Simulation summary

Task: estimate the r2SCAN meta-GGA result for a (010)-oriented TaNbNi₂Al₄ surface (Cm) (thickness t = 5.6 Å).
Answer: surface energy 1.99 J/m²

Task: estimate the r²SCAN+rVV10 result for a (101̄0)-oriented ReB2-type ruthenium diboride surface (P6₃/mmc) (thickness t = 7.5 Å) (remark: doubtful: it includes the strain energy of another functional's geometry).
Answer: surface energy 2.65 J/m²

Q: What does r2SCAN meta-GGA give for the (111) surface of tantalum dihydride (TaH₂) (Fm3̄m) (thickness t = 5.2 Å)?
A: The surface energy is 1.18 J/m².

Task: estimate the r²SCAN+rVV10 result for a (112̄0)-oriented K₂AgCoH₆ surface (P3̄m1) (thickness t = 11.2 Å).
Answer: surface energy 0.46 J/m²

Q: What does GGA-PBEsol give for the (100) surface of Co3Pt3Ni2 (Immm) (9.1 Å film)?
A: The surface energy is 2.58 J/m².

Task: estimate the optB86b-vdW result for a (110)-oriented BaAgSbSe₃ surface (P2₁/m) (thickness t = 11.3 Å) (remark: doubtful: it includes the strain energy of another functional's geometry).
Answer: surface energy 0.56 J/m²

Q: What does r²SCAN+D3(BJ) give for a (110)-oriented full-Heusler Ba₂AuSb surface (thickness t = 11.5 Å)?
A: The surface energy is 0.62 J/m².

Q: What does WC give for a (001)-oriented MgHf₂S₄ surface (C2/m) (thickness t = 5.5 Å) (remark: doubtful: it includes the strain energy of another functional's geometry)?
A: The surface energy is 1.69 J/m².

Task: estimate the HSE06 hybrid DFT result for the (001) surface of Ti5Ru6As (Immm) (12.9 Å film) (remark: doubtful: it includes the strain energy of another functional's geometry).
Answer: surface energy 3.02 J/m²

Task: estimate the GGA-PBEsol result for a (100)-oriented Y₂Sc₃GaN₆ surface (C2/m) (thickness t = 6.9 Å).
Answer: surface energy 0.94 J/m²

Task: estimate the GGA-PBEsol result for a (010)-oriented EuIrSn₂ surface (Cmcm) (thickness t = 11.0 Å).
Answer: surface energy 0.81 J/m²

Q: What does EAM (force field) give for a (110)-oriented TaW₅ surface (C2/m) (thickness t = 6.0 Å)?
A: The surface energy is 2.86 J/m².